Relaxed structures from a DFT study of these cases:
- an N dangling bond (backed by two Si) with S in place of the N near the interface of Si3N4 on the polar faces of GaN
- an N dangling bond (backed by two Si) near the interface of Si3N4 on the polar faces of GaN

They can include metastable forms and reference structures, such as a clean host or a free molecule. Learned potentials proposed many of the starting structures, and made any amorphous part.

A periodic cell (Ga75H20N145SSi50, charge +1, net moment 1 μB), relaxed in HSE06:
291
Lattice="11.4786 0 0 -0.4415 11.4701 0 -0.2932 -0.2245 23.9293" pbc="T T T"
H 7.236 10.245 0.025
N 10.172 1.195 0.454
N 9.168 4.343 0.725
N 6.989 1.925 0.818
N 3.854 2.685 0.847
N 6.129 4.948 0.783
N -0.037 6.508 0.756
N 10.536 9.579 0.847
N 4.302 11.045 0.756
N 1.688 0.384 0.865
N 0.764 3.521 0.867
N 3.041 5.743 0.907
N 5.259 8.042 0.915
N 2.158 8.805 0.916
N 8.298 7.316 0.966
N 7.416 10.36 1.01
Ga 8.731 2.443 1.279
Ga 9.234 10.926 1.328
Ga 0.412 1.634 1.38
Ga 5.698 3.134 1.437
Ga 4.74 6.23 1.443
Ga 0.833 10.142 1.435
Ga 6.529 0.229 1.455
Ga 3.377 0.863 1.456
Ga 2.585 4.044 1.496
Ga 10.925 4.768 1.52
Ga 7.842 5.521 1.498
Ga 1.769 6.979 1.454
Ga 10.11 7.805 1.455
Ga 3.915 9.305 1.514
Ga 6.991 8.579 1.583
N 8.791 2.469 3.29
N 9.213 10.908 3.311
N 6.528 0.163 3.406
N 3.475 0.917 3.407
N 0.354 1.707 3.355
N 5.653 3.231 3.387
N 2.566 3.966 3.433
N 10.955 4.775 3.417
N 7.871 5.516 3.411
N 4.809 6.286 3.407
N 1.685 7.052 3.414
N 10.092 7.816 3.388
N 3.907 9.337 3.431
N 0.808 10.094 3.402
N 6.996 8.582 3.483
Ga 1.683 0.422 4.004
Ga 10.088 1.204 4.008
Ga 7.007 1.96 3.974
Ga 3.901 2.7 4.043
Ga 0.804 3.464 4.038
Ga 9.193 4.226 4.028
Ga 6.095 5 4.043
Ga 3.023 5.769 4.016
Ga 2.119 8.835 4.05
Ga 10.523 9.625 4.012
Ga 7.451 10.399 4.021
Ga -0.063 6.56 4.062
Ga 8.334 7.304 4.057
Ga 5.223 8.056 4.077
Ga 4.341 11.129 4.069
N 7.002 1.964 5.942
N 1.686 0.438 5.973
N 10.088 1.203 5.97
N 3.9 2.72 5.99
N 0.807 3.485 5.984
N 9.203 4.251 5.968
N 6.108 5.011 5.98
N 3.019 5.78 5.973
N -0.074 6.559 5.999
N 8.331 7.322 5.989
N 5.221 8.074 6.007
N 2.126 8.855 5.993
N 10.521 9.63 5.964
N 7.447 10.394 5.97
N 4.339 11.139 6.01
Ga 6.554 0.188 6.609
Ga 3.443 0.945 6.63
Ga 0.375 1.707 6.637
Ga 8.755 2.467 6.601
Ga 5.669 3.222 6.603
Ga 2.576 3.999 6.617
Ga 10.973 4.763 6.611
Ga 7.873 5.532 6.587
Ga 4.78 6.28 6.615
Ga 1.708 7.064 6.608
Ga 10.094 7.859 6.618
Ga 6.995 8.608 6.592
Ga 3.891 9.352 6.623
Ga 0.805 10.134 6.631
Ga 9.207 10.894 6.623
N 7.871 5.556 8.52
N 1.712 7.077 8.546
N 6.989 8.62 8.532
N 6.543 0.186 8.57
N 3.443 0.957 8.583
N 0.383 1.717 8.605
N 8.752 2.486 8.55
N 5.663 3.227 8.553
N 2.575 4.007 8.572
N 10.986 4.778 8.56
N 4.784 6.279 8.559
N 10.099 7.895 8.564
N 3.891 9.347 8.561
N 0.812 10.142 8.599
N 9.205 10.902 8.58
Ga 9.197 4.29 9.131
Ga -0.061 6.593 9.137
Ga 8.324 7.347 9.126
Ga 5.23 8.072 9.146
Ga 10.081 1.22 9.197
Ga 6.987 1.97 9.193
Ga 3.896 2.739 9.217
Ga 0.829 3.503 9.242
Ga 6.12 5.007 9.165
Ga 3.01 5.791 9.2
Ga 2.13 8.851 9.214
Ga 7.437 10.389 9.194
Ga 4.314 11.133 9.176
Ga 1.704 0.437 9.281
Ga 10.539 9.673 9.278
N 8.331 7.379 11.042
N 10.058 1.247 11.135
N 9.19 4.341 11.054
N 6.132 4.985 11.118
N 3.002 5.805 11.145
N -0.069 6.639 11.057
N 5.243 8.044 11.084
N 4.275 11.094 11.113
N 6.987 1.963 11.163
N 3.896 2.755 11.172
N 0.825 3.53 11.238
N 2.143 8.836 11.168
N 7.424 10.393 11.165
N 1.717 0.438 11.262
N 10.547 9.747 11.306
Ga 10.955 4.867 11.634
Ga 6.472 0.158 11.707
Ga 8.769 2.566 11.692
Ga 7.864 5.623 11.708
Ga 4.791 6.253 11.707
Ga 10.078 7.905 11.712
Ga 6.99 8.588 11.71
Ga 3.927 9.284 11.727
Ga 0.346 1.717 11.84
Ga 5.663 3.22 11.772
Ga 1.67 7.057 11.792
Ga 3.491 0.964 11.857
Ga 2.605 4.052 11.9
Ga 9.125 11.005 11.851
Ga 0.919 10.114 11.969
H 3.787 1.138 13.448
H 0.188 1.528 13.385
N 6.102 0.011 13.542
N 8.938 2.965 13.544
N 10.786 5.213 13.563
N 8.071 5.779 13.627
N 5.003 6.107 13.612
N 9.973 7.836 13.612
N 6.97 8.283 13.612
N 1.386 7.167 13.715
N 4.055 8.694 13.731
N 2.959 4.269 13.777
N 9.028 0.02 13.918
N 5.58 3.149 13.883
N 1.557 9.865 13.91
H -0.023 4.558 13.989
H 6.552 3.4 14.091
Si 9.149 4.585 14.063
Si 8.39 7.413 14.141
H 4.272 9.634 14.095
Si -0.236 6.853 14.21
Si 5.483 7.612 14.195
H 0.41 2.686 14.425
Si 4.551 4.653 14.359
Si 2.363 8.391 14.424
H 9.325 11 14.471
Si 5.6 1.35 14.558
Si 6.969 11.191 14.591
Si 8.83 1.728 14.695
N 0.535 3.415 15.132
Si 2.17 3.893 15.221
Si 0.885 10.682 15.177
N 7.254 1.379 15.271
N 1.521 0.884 15.462
N 10.673 10.697 15.639
N 9.196 4.348 15.735
N 3.388 2.782 15.849
N 4.671 0.51 15.899
N 10.079 1.859 15.902
N -0.411 6.774 15.949
N 5.683 7.64 15.932
N 8.465 7.829 15.863
N 6.627 10.183 15.903
N 4.707 4.884 16.113
N 2.785 8.145 16.124
Si 10.594 3.473 16.156
Si -0.098 0.854 16.253
Si 3.02 1.221 16.27
H 9.03 5.147 16.326
N 1.952 5.256 16.316
Si 7.048 8.596 16.431
Si 4.338 8.003 16.841
N 1.304 10.158 16.813
Si 9.834 7.592 16.867
Si 5.343 10.933 16.874
H 6.441 2.106 17.043
Si 4.551 3.372 16.989
Si 0.48 5.718 17.027
Si 3.403 5.381 17.166
Si -0.344 10.248 17.256
N 4.304 9.649 17.439
Si 2.576 9.372 17.455
N 11.09 4.22 17.589
N 5.718 2.393 17.708
N 2.564 1.415 17.913
H 6.945 6.078 17.89
N 10.366 8.919 17.893
N -0.135 0.354 17.964
N 6.896 0.156 18.149
N 9.534 6.488 18.14
N 3.769 6.79 18.144
N 7.133 8.795 18.14
N 3.511 4.045 18.211
H 1.986 0.691 18.31
N 0.749 6.734 18.406
H 8.85 2.201 18.676
Si 8.073 6.017 18.843
Si 7.413 10.393 18.857
Si 2.706 2.762 18.962
Si 5.934 1.304 19.128
Si 10.171 3.925 19.082
Si 2.21 7.208 19.114
N 2.25 8.934 19.135
N 9.742 2.246 19.159
Si 10.78 6.572 19.345
Si 10.428 0.698 19.424
N 8.463 4.454 19.395
N 9.03 10.676 19.473
Si 10.185 9.32 19.585
Si 6.608 8.146 19.709
N 5.042 -0.058 19.925
N 1.394 3.105 20.046
Si 4.39 6.244 19.964
N 3.925 2.28 20.055
N -0.409 5.059 20.063
N 5.504 4.901 20.181
N 5.004 7.886 20.238
N 2.615 5.978 20.292
N 7.664 6.934 20.251
N 6.696 9.775 20.304
N 0.074 9.995 20.33
N 6.476 2.479 20.35
N 10.143 7.782 20.408
N 2.203 0.344 20.497
Si 7.206 4.021 20.461
Si 1.798 10.057 20.459
Si 1.199 4.76 20.703
Si 3.834 0.73 20.784
Si 4.972 3.342 20.76
Si 4.86 9.777 20.774
H -0.273 10.741 20.945
N 11.05 0.937 21.147
Si 1.188 1.616 21.074
Si 8.81 7.386 21.517
N 3.209 9.882 21.576
Si 7.324 10.105 21.913
N 8.412 0.287 22.133
S 0.478 7.913 22.086
N 7.374 4.26 22.198
N 8.285 8.77 22.303
N 4.54 3.617 22.4
N 0.762 4.878 22.405
N 9.509 5.979 22.44
N 5.579 10.145 22.382
H 7.607 0.833 22.456
N 4.118 0.928 22.462
Si 9.852 1.24 22.523
N 10.148 3.02 22.542
N 1.712 2.312 22.565
H 5.518 6.084 22.579
Si 8.962 4.338 22.893
Si -0.292 6.174 22.925
Si 4.085 10.807 22.937
Si 5.805 4.686 22.973
Si 3.457 2.384 23.06
Si 0.404 3.351 23.077
H 5.004 7.868 23.827
H 1.886 8.584 23.825
H 10.227 9.299 23.757
H 7.983 7.221 23.885

A periodic cell (Ga75H20N145SSi50), relaxed in HSE06:
291
Lattice="11.4786 0 0 -0.4415 11.4701 0 -0.2932 -0.2245 23.9293" pbc="T T T"
H 7.247 10.255 0.025
N 10.175 1.204 0.452
N 9.181 4.361 0.717
N 6.998 1.937 0.826
N 3.858 2.69 0.85
N 6.138 4.957 0.782
N -0.021 6.52 0.759
N 10.553 9.588 0.847
N 4.317 11.053 0.766
N 1.695 0.393 0.887
N 0.768 3.527 0.866
N 3.05 5.747 0.936
N 5.271 8.05 0.923
N 8.312 7.328 0.962
N 2.18 8.825 0.99
N 7.426 10.37 1.011
Ga 8.744 2.461 1.264
Ga 9.247 10.932 1.316
Ga 0.416 1.645 1.375
Ga 5.702 3.145 1.43
Ga 4.75 6.238 1.442
Ga 1.773 6.994 1.45
Ga 10.132 7.808 1.441
Ga 0.848 10.146 1.448
Ga 6.539 0.239 1.451
Ga 3.387 0.868 1.458
Ga 2.585 4.047 1.495
Ga 10.938 4.793 1.506
Ga 7.855 5.532 1.487
Ga 3.93 9.315 1.53
Ga 7.005 8.586 1.578
N 8.798 2.477 3.287
N 9.221 10.913 3.308
N 6.537 0.17 3.408
N 3.484 0.922 3.415
N 0.358 1.714 3.358
N 5.659 3.238 3.387
N 2.572 3.968 3.438
N 10.962 4.783 3.414
N 7.878 5.523 3.407
N 4.82 6.293 3.413
N 1.692 7.054 3.429
N 10.1 7.823 3.386
N 0.813 10.103 3.421
N 7.006 8.588 3.483
N 3.923 9.346 3.451
Ga 1.689 0.43 4.002
Ga 10.094 1.21 4.001
Ga 7.016 1.968 3.965
Ga 3.907 2.706 4.042
Ga 0.807 3.472 4.034
Ga 9.203 4.233 4.019
Ga 6.104 5.006 4.039
Ga 3.03 5.774 4.01
Ga 2.128 8.839 4.046
Ga 10.528 9.63 4.01
Ga 7.46 10.405 4.015
Ga -0.056 6.566 4.058
Ga 8.345 7.31 4.05
Ga 5.234 8.061 4.079
Ga 4.351 11.137 4.073
N 7.006 1.968 5.94
N 1.691 0.445 5.977
N 10.091 1.207 5.969
N 3.905 2.724 5.993
N 0.811 3.49 5.984
N 9.207 4.255 5.965
N 6.114 5.014 5.98
N 3.025 5.782 5.974
N -0.071 6.562 6.001
N 8.336 7.326 5.987
N 5.228 8.077 6.013
N 2.132 8.859 5.996
N 10.523 9.634 5.966
N 7.452 10.398 5.97
N 4.345 11.145 6.016
Ga 6.56 0.193 6.607
Ga 3.447 0.95 6.63
Ga 0.378 1.712 6.634
Ga 8.759 2.471 6.597
Ga 5.674 3.225 6.599
Ga 2.58 4.003 6.614
Ga 10.977 4.767 6.607
Ga 7.878 5.536 6.583
Ga 4.785 6.282 6.612
Ga 1.713 7.067 6.603
Ga 10.098 7.863 6.616
Ga 7.001 8.612 6.59
Ga 3.896 9.356 6.62
Ga 0.809 10.138 6.626
Ga 9.211 10.898 6.621
N 8.753 2.487 8.548
N 7.872 5.557 8.518
N 1.714 7.078 8.545
N 6.991 8.622 8.532
N 6.546 0.188 8.57
N 3.444 0.959 8.584
N 0.384 1.718 8.605
N 5.665 3.229 8.552
N 2.577 4.008 8.571
N 10.988 4.779 8.558
N 4.786 6.28 8.559
N 10.101 7.897 8.564
N 3.893 9.349 8.56
N 0.813 10.143 8.597
N 9.206 10.903 8.581
Ga 9.199 4.291 9.128
Ga -0.059 6.594 9.134
Ga 8.326 7.348 9.124
Ga 5.231 8.073 9.143
Ga 10.082 1.221 9.196
Ga 6.988 1.972 9.192
Ga 3.897 2.741 9.217
Ga 0.831 3.504 9.24
Ga 6.122 5.008 9.164
Ga 3.011 5.792 9.199
Ga 2.131 8.853 9.211
Ga 7.438 10.39 9.194
Ga 4.316 11.134 9.175
Ga 1.704 0.438 9.279
Ga 10.541 9.675 9.277
N 9.189 4.34 11.05
N 8.329 7.378 11.038
N 10.056 1.246 11.133
N 6.131 4.983 11.117
N 3.001 5.804 11.144
N -0.07 6.637 11.054
N 5.24 8.042 11.081
N 4.274 11.092 11.112
N 6.985 1.963 11.161
N 3.896 2.754 11.172
N 0.825 3.529 11.236
N 2.141 8.836 11.166
N 7.422 10.392 11.165
N 1.714 0.435 11.257
N 10.545 9.747 11.306
Ga 10.953 4.866 11.633
Ga 6.47 0.158 11.71
Ga 8.767 2.566 11.69
Ga 7.864 5.621 11.706
Ga 4.79 6.251 11.708
Ga 10.076 7.903 11.711
Ga 6.987 8.586 11.708
Ga 3.925 9.282 11.729
Ga 0.345 1.714 11.838
Ga 5.661 3.219 11.776
Ga 1.667 7.057 11.791
Ga 3.487 0.962 11.858
Ga 2.604 4.051 11.903
Ga 9.123 11.004 11.856
Ga 0.918 10.113 11.973
H 3.76 1.128 13.444
H 0.189 1.519 13.381
N 6.099 0.016 13.545
N 8.93 2.963 13.54
N 10.781 5.209 13.557
N 8.066 5.775 13.622
N 4.998 6.103 13.612
N 9.966 7.831 13.607
N 6.961 8.278 13.605
N 1.38 7.166 13.71
N 4.048 8.691 13.728
N 2.955 4.268 13.778
N 9.023 0.014 13.916
N 5.575 3.146 13.885
N 1.553 9.863 13.908
H -0.03 4.554 13.989
H 6.547 3.399 14.094
Si 9.144 4.582 14.063
Si 8.382 7.41 14.139
H 4.264 9.628 14.098
Si -0.242 6.85 14.21
Si 5.475 7.609 14.197
H 0.411 2.679 14.421
Si 4.544 4.652 14.366
Si 2.355 8.388 14.428
H 9.324 11 14.473
Si 5.604 1.35 14.572
Si 6.965 11.187 14.596
Si 8.828 1.726 14.693
N 0.531 3.414 15.122
Si 2.165 3.892 15.226
Si 0.882 10.679 15.179
N 7.255 1.376 15.274
N 1.52 0.881 15.46
N 10.67 10.698 15.627
N 9.193 4.343 15.732
N 3.381 2.776 15.847
N 4.668 0.507 15.899
N 10.08 1.857 15.888
N -0.418 6.767 15.94
N 5.669 7.639 15.93
N 8.45 7.825 15.852
N 6.616 10.177 15.903
N 4.696 4.878 16.116
N 2.774 8.142 16.122
Si 10.593 3.468 16.153
Si -0.102 0.85 16.25
Si 3.014 1.216 16.275
H 9.034 5.135 16.337
N 1.944 5.252 16.318
Si 7.037 8.588 16.436
Si 4.323 7.996 16.845
N 1.295 10.152 16.812
Si 9.819 7.58 16.858
Si 5.331 10.925 16.881
Si 4.542 3.366 16.993
Si 0.469 5.716 17.033
H 6.439 2.105 17.056
Si 3.391 5.375 17.177
Si -0.357 10.243 17.252
N 4.289 9.643 17.439
Si 2.56 9.362 17.472
N 11.091 4.208 17.583
N 5.709 2.39 17.713
N 2.565 1.404 17.919
H 6.929 6.066 17.886
N 10.34 8.917 17.861
N -0.143 0.354 17.951
N 6.879 0.15 18.148
N 9.517 6.45 18.1
N 3.758 6.786 18.143
N 7.116 8.784 18.142
N 3.5 4.03 18.211
H 2.003 0.671 18.325
N 0.728 6.738 18.402
H 8.821 2.201 18.733
Si 8.059 6.013 18.838
Si 7.398 10.386 18.857
Si 2.7 2.749 18.975
Si 5.921 1.3 19.139
Si 10.163 3.925 19.078
Si 2.181 7.199 19.136
N 2.237 8.923 19.147
N 9.743 2.243 19.154
Si 10.745 6.588 19.345
Si 10.422 0.686 19.418
N 8.452 4.446 19.386
N 9.009 10.679 19.451
Si 10.149 9.296 19.567
Si 6.595 8.127 19.718
N 5.039 -0.06 19.928
N 1.381 3.092 20.046
N -0.419 5.063 20.048
Si 4.376 6.236 19.964
N 3.914 2.259 20.07
N 5.489 4.887 20.183
N 4.985 7.881 20.241
N 2.615 5.941 20.266
N 7.621 6.896 20.261
N 10.049 7.788 20.323
N 6.686 9.764 20.303
N 0.032 10.004 20.28
N 6.473 2.479 20.355
N 2.182 0.317 20.517
Si 7.196 4.033 20.462
Si 1.747 10.012 20.499
Si 1.184 4.757 20.702
Si 3.815 0.693 20.797
Si 4.965 3.328 20.766
Si 4.855 9.774 20.778
H -0.317 10.719 20.927
N 11.037 0.937 21.149
Si 1.179 1.604 21.08
Si 8.827 7.395 21.49
N 3.216 9.908 21.575
Si 7.324 10.099 21.91
N 8.408 0.288 22.132
N 7.389 4.282 22.197
S 0.833 7.863 22.204
N 8.276 8.766 22.3
H 7.598 0.836 22.437
N 4.549 3.612 22.408
N 0.763 4.866 22.394
N 9.558 6.014 22.434
N 5.58 10.146 22.387
N 4.115 0.925 22.473
Si 9.847 1.249 22.513
N 10.147 3.026 22.541
N 1.709 2.304 22.57
H 5.51 6.087 22.578
Si 8.992 4.38 22.878
Si -0.204 6.259 22.897
Si 4.088 10.805 22.943
Si 5.813 4.692 22.968
Si 3.454 2.382 23.06
Si 0.402 3.357 23.07
H 5.005 7.879 23.835
H 10.277 9.303 23.755
H 8.003 7.238 23.88
H 1.846 8.532 23.891

A periodic cell (Ga75H20N145SSi50), relaxed in HSE06:
291
Lattice="11.4786 0 0 -0.4415 11.4701 0 -0.2932 -0.2245 23.9293" pbc="T T T"
H 7.238 10.275 0.023
N 10.159 1.214 0.45
N 9.169 4.38 0.703
N -0.01 6.571 0.658
N 6.986 1.95 0.821
N 3.838 2.706 0.841
N 0.753 3.545 0.85
N 6.123 4.971 0.769
N 10.536 9.608 0.814
N 4.3 11.071 0.767
N 1.681 0.413 0.869
N 3.041 5.761 0.906
N 8.296 7.342 0.945
N 5.255 8.065 0.909
N 2.159 8.839 0.902
N 7.412 10.385 1.01
Ga 8.731 2.474 1.261
Ga 9.228 10.951 1.318
Ga 6.524 0.253 1.448
Ga 0.399 1.659 1.37
Ga 5.687 3.161 1.416
Ga 4.741 6.248 1.427
Ga 1.773 7.011 1.415
Ga 10.114 7.828 1.405
Ga 0.833 10.167 1.419
Ga 3.374 0.887 1.45
Ga 2.574 4.064 1.48
Ga 10.929 4.822 1.469
Ga 7.836 5.546 1.473
Ga 3.913 9.329 1.509
Ga 6.989 8.6 1.57
N 0.349 1.727 3.348
N 8.791 2.49 3.28
N 9.213 10.924 3.303
N 6.527 0.181 3.404
N 3.472 0.935 3.406
N 5.649 3.249 3.376
N 2.562 3.984 3.422
N 10.957 4.807 3.378
N 7.869 5.536 3.393
N 4.809 6.304 3.397
N 1.683 7.073 3.39
N 10.095 7.834 3.352
N 3.906 9.354 3.428
N 0.806 10.112 3.389
N 6.996 8.599 3.473
Ga 1.68 0.44 3.994
Ga 10.085 1.222 3.999
Ga 7.006 1.981 3.96
Ga 3.897 2.719 4.034
Ga 0.799 3.489 4.018
Ga 9.198 4.249 4.003
Ga 6.095 5.017 4.03
Ga 3.02 5.789 3.996
Ga -0.061 6.583 4.04
Ga 8.339 7.321 4.036
Ga 2.117 8.851 4.037
Ga 10.522 9.639 3.996
Ga 7.45 10.415 4.012
Ga 5.223 8.072 4.068
Ga 4.34 11.147 4.064
N 7.003 1.977 5.933
N 9.207 4.264 5.949
N 1.685 0.449 5.967
N 10.088 1.213 5.963
N 3.899 2.732 5.984
N 0.805 3.499 5.969
N 6.11 5.022 5.97
N 3.018 5.793 5.959
N -0.073 6.571 5.982
N 8.335 7.334 5.973
N 5.222 8.085 6.001
N 2.126 8.866 5.983
N 10.522 9.639 5.952
N 7.449 10.405 5.964
N 4.339 11.151 6.006
Ga 6.556 0.2 6.602
Ga 3.443 0.956 6.627
Ga 0.376 1.72 6.63
Ga 8.757 2.48 6.592
Ga 5.67 3.233 6.595
Ga 2.575 4.012 6.607
Ga 10.974 4.776 6.601
Ga 7.877 5.543 6.574
Ga 4.78 6.29 6.606
Ga 1.709 7.075 6.6
Ga 10.097 7.869 6.611
Ga 6.998 8.617 6.584
Ga 3.891 9.363 6.617
Ga 0.805 10.144 6.626
Ga 9.209 10.903 6.618
N 8.755 2.49 8.543
N 5.665 3.231 8.546
N 7.876 5.559 8.508
N 1.715 7.081 8.54
N 6.994 8.623 8.526
N 6.545 0.189 8.563
N 3.444 0.96 8.581
N 0.386 1.722 8.601
N 2.576 4.012 8.563
N 10.989 4.784 8.55
N 4.786 6.282 8.551
N 10.106 7.899 8.558
N 3.891 9.351 8.555
N 0.814 10.143 8.595
N 9.21 10.905 8.576
Ga 9.202 4.295 9.129
Ga -0.056 6.595 9.139
Ga 8.331 7.349 9.122
Ga 5.232 8.076 9.141
Ga 10.084 1.223 9.197
Ga 6.99 1.974 9.189
Ga 3.896 2.744 9.218
Ga 0.832 3.508 9.242
Ga 6.125 5.011 9.16
Ga 3.012 5.794 9.201
Ga 2.132 8.854 9.22
Ga 7.44 10.393 9.191
Ga 4.317 11.136 9.178
Ga 1.705 0.437 9.284
Ga 10.543 9.675 9.285
N 8.342 7.374 11.035
N 10.063 1.243 11.135
N 9.198 4.338 11.051
N 6.141 4.98 11.109
N 3.006 5.801 11.145
N -0.06 6.633 11.058
N 5.246 8.042 11.076
N 4.279 11.089 11.113
N 6.992 1.96 11.155
N 3.896 2.754 11.171
N 0.83 3.527 11.237
N 2.146 8.831 11.174
N 7.429 10.393 11.159
N 1.717 0.427 11.262
N 10.552 9.742 11.315
Ga 10.961 4.865 11.647
Ga 6.476 0.156 11.713
Ga 8.772 2.564 11.694
Ga 7.871 5.619 11.712
Ga 4.798 6.248 11.704
Ga 10.089 7.896 11.725
Ga 6.998 8.584 11.699
Ga 3.932 9.278 11.741
Ga 0.352 1.712 11.846
Ga 5.666 3.214 11.773
Ga 1.675 7.051 11.809
Ga 3.49 0.96 11.861
Ga 2.607 4.051 11.919
Ga 9.128 11.001 11.862
Ga 0.928 10.103 11.998
H 3.751 1.117 13.444
H 0.207 1.528 13.389
N 6.111 0.014 13.547
N 8.943 2.958 13.543
N 10.799 5.198 13.578
N 8.085 5.772 13.625
N 5.018 6.095 13.599
N 9.993 7.814 13.62
N 6.984 8.275 13.587
N 1.4 7.137 13.731
N 4.062 8.678 13.731
N 2.955 4.278 13.794
N 9.033 0.007 13.927
N 5.58 3.131 13.868
N 1.57 9.823 13.941
H -0.013 4.538 14.003
H 6.55 3.384 14.083
Si 9.158 4.575 14.073
Si 8.399 7.41 14.139
H 4.271 9.611 14.113
Si -0.219 6.836 14.246
Si 5.498 7.604 14.185
Si 4.558 4.644 14.356
H 0.456 2.671 14.46
Si 2.386 8.347 14.464
H 9.33 10.986 14.48
Si 5.612 1.341 14.577
Si 6.97 11.187 14.61
Si 8.843 1.724 14.704
N 0.56 3.411 15.157
Si 0.899 10.619 15.226
N 7.266 1.379 15.278
Si 2.185 3.913 15.264
N 1.532 0.824 15.488
N 9.212 4.333 15.741
N 10.68 10.664 15.654
N 3.377 2.751 15.844
N 8.468 7.845 15.844
N 4.669 0.482 15.898
N 10.107 1.851 15.892
N 5.704 7.647 15.896
N 6.611 10.18 15.913
N -0.39 6.779 15.991
N 4.712 4.837 16.086
Si 10.618 3.469 16.17
N 2.818 8.064 16.152
Si -0.092 0.82 16.26
Si 3.025 1.191 16.276
H 9.045 5.122 16.349
N 1.964 5.263 16.389
Si 7.046 8.591 16.427
Si 9.811 7.582 16.873
Si 4.389 7.937 16.886
N 1.296 10.056 16.86
Si 5.301 10.886 16.897
Si 4.543 3.345 16.979
H 6.429 2.065 17.056
Si 0.499 5.748 17.119
Si 3.454 5.395 17.198
Si -0.355 10.215 17.28
Si 2.548 9.223 17.53
N 4.276 9.598 17.481
N 11.082 4.224 17.609
N 5.703 2.366 17.71
N 2.584 1.375 17.921
H 6.839 6.053 17.861
N 10.302 8.917 17.893
N -0.14 0.336 17.969
N 9.427 6.445 18.088
N 4.06 6.711 18.093
N 7.097 8.776 18.141
N 6.86 0.134 18.156
N 3.513 4.009 18.2
H 2.028 0.639 18.328
N 0.625 6.775 18.533
H 8.764 2.169 18.721
Si 7.965 6.001 18.809
Si 2.688 2.74 18.948
Si 7.378 10.374 18.86
Si 5.916 1.289 19.139
N 9.692 2.224 19.128
Si 10.1 3.906 19.062
N 2.189 8.895 19.248
Si 10.393 0.682 19.408
N 8.392 4.439 19.36
Si 10.604 6.543 19.356
N 8.984 10.679 19.467
Si 10.118 9.297 19.591
Si 1.731 7.303 19.738
Si 6.535 8.134 19.712
Si 4.322 6.276 19.813
N 5.007 -0.051 19.936
N 1.327 3.058 19.992
N 3.846 2.289 20.109
N 10.974 5.023 20.07
N 5.455 4.906 20.175
N 2.586 5.871 20.22
N 7.551 6.886 20.248
N 9.982 7.782 20.341
N 4.929 7.921 20.256
N 6.659 9.764 20.305
N -0.004 10 20.342
N 6.423 2.484 20.356
Si 7.134 4.046 20.442
N 2.161 0.339 20.515
Si 1.722 10.073 20.523
Si 1.141 4.688 20.64
Si 3.797 0.723 20.802
Si 4.918 3.362 20.754
Si 4.811 9.76 20.779
H -0.368 10.736 20.957
N 11.005 0.944 21.143
Si 1.147 1.611 21.061
Si 8.741 7.392 21.474
N 3.175 9.925 21.61
S 0.962 7.722 21.916
Si 7.282 10.098 21.907
N 8.381 0.282 22.141
N 7.361 4.29 22.184
N 0.739 4.834 22.349
N 8.227 8.756 22.314
N 4.52 3.634 22.408
N 9.524 6.014 22.403
N 5.55 10.151 22.389
H 7.574 0.83 22.454
N 4.097 0.943 22.478
Si 9.817 1.248 22.505
N 10.116 3.023 22.538
N 1.683 2.307 22.55
H 5.498 6.114 22.571
Si -0.241 6.193 22.809
Si 8.955 4.372 22.86
Si 5.786 4.715 22.948
Si 4.067 10.824 22.942
Si 3.435 2.403 23.048
Si 0.375 3.34 23.057
H 10.198 9.349 23.723
H 4.997 7.893 23.821
H 1.901 8.596 23.81
H 7.97 7.265 23.864
